Computed values

1. Pb3Sn3S4Se2 (P3m1), +2% axial strain along [0001] at fixed cross-section: PET-OMat-S (machine-learned potential) lowest Γ-point phonon frequency excluding acoustic modes (imaginary reported as negative) 21.94 cm^-1
2. Ti3Pt3Ge2Pb (I-4m2): r2SCAN ΔH_f -0.85 eV per atom